Simulation summary

1. Ta2NbV3Mn6 (Cmmm): r2SCAN density of states within about 0.4 eV of the Fermi level 0.355 states/eV per atom
2. YHfTiIr2 (F222): HSE06 density of states within about 0.4 eV of the Fermi level 0.679 states/eV per atom, highest zone-centre vibration of the computed cell 288.6 cm⁻¹, energy of mixing from YTi2Ir2 and YHf2Ir2 in the I4/mmm structure 26.02 meV/atom
3. Zr₃SnSTe₇ (P3m1), -2.4% equibiaxial strain in (0001): LDA density of states within about 0.4 eV of the Fermi level 0.398 states/eV per atom
4. Ca2HfZrSbP3 (Pm): r2SCAN density of states within about 0.4 eV of the Fermi level 0.163 states/eV per atom, highest zone-centre vibration of the computed cell 314.7 cm⁻¹, energy of mixing from Ca2HfZrSb4 and Ca2HfZrP4 in the P2/m structure 46.51 meV/atom